At the DFT (LDA) level, Ag3Cu (P63/mmc, #194) shows a formation enthalpy of 0.08 eV per atom.
According to OFR2, Ca3NP (P63/mmc, #194) has a formation enthalpy of -1.04 eV per atom.
According to DFT-r2SCAN, Hf3WO8 (Immm, #71) has a formation enthalpy of -3.19 eV per atom.
At the DFT-HSE06 level, Sc2ZnHfO6 (R3, #146) shows a formation enthalpy of -3.26 eV per atom.
At the r2SCAN+D4 level, Cd2InPN4 (Pmn21, #31) (remark: doubtful: it includes the strain energy of another functional's geometry) shows a formation enthalpy of -0.26 eV per atom.
At the r2SCAN+D3(BJ) level, YHTe2 (P21/m) shows a formation enthalpy of -0.97 eV per atom.
According to DFT (LDA), Co5Al4Ge (P4/mmm) (remark: doubtful: it includes the strain energy of another functional's geometry) has a formation enthalpy of -0.58 eV per atom.
At the DFT-PBEsol level, In4Ga3AlSb8 (P-4m2, #115) shows a formation enthalpy of -0.08 eV per atom.
According to r2SCAN-L, MoAu5 (Cmmm, #65) (remark: not the ground state; doubtful: it includes the strain energy of another functional's geometry) has a formation enthalpy of 0.25 eV per atom.
According to AM05, PtPd2NiGe2 (P-4m2, #115) (remark: doubtful: it includes the strain energy of another functional's geometry) has a formation enthalpy of -0.50 eV per atom.
According to OFR2, TiSnSe4 (C2/m) (remark: doubtful: it includes the strain energy of another functional's geometry) has a formation enthalpy of -0.73 eV per atom.
Measurements on Au5Sn (R32) find a formation enthalpy of -34.8 kJ/mol (ζ′, hcp). At the DFT (LDA) level, zeta′-Au5Sn shows a formation enthalpy of -0.06 eV per atom.
According to WC, Ca2TaNO3 (Cmcm, #63) (remark: doubtful: it includes the strain energy of another functional's geometry) has a formation enthalpy of -2.76 eV per atom.
According to r2SCAN+rVV10, MoV (Pm-3m, #221) has a formation enthalpy of -0.13 eV per atom.
According to DFT-r2SCAN, Mg7In (P-6m2, #187) has a formation enthalpy of -0.04 eV per atom.
At the PET-MAD-S 1.6 (machine-learned potential) level, SrInAlTeSe3 (Aem2, #39) shows a formation enthalpy of -1.24 eV per atom.
According to DFT-PBEsol, W2RhAg (I4/mmm, #139) has a formation enthalpy of 0.35 eV per atom.
At the DFT-r2SCAN level, Hf2ZrVN4 (P-6m2) shows a formation enthalpy of -1.58 eV per atom.
At the DFT-HSE06 level, CaAlSi (Cmcm, #63) (remark: doubtful: it includes the strain energy of another functional's geometry) shows a formation enthalpy of -0.32 eV per atom.
According to DFT (LDA), MnNi3Ga2 (P-3m1, #164) has a formation enthalpy of -0.30 eV per atom.
At the r2SCAN+D3(BJ) level, CsKScBiTe4 (P2/m, #10) shows a formation enthalpy of -1.11 eV per atom.
According to DFT-HSE06, Ti3STe5 (P3m1, #156) (remark: doubtful: it includes the strain energy of another functional's geometry) has a formation enthalpy of -0.92 eV per atom.
At the DFT-PBEsol level, LuAlO3 (Pmc21) shows a formation enthalpy of -3.30 eV per atom.
At the DFT-PBEsol level, Cs4HCl2Br (P2/m, #10) shows a formation enthalpy of -1.52 eV per atom.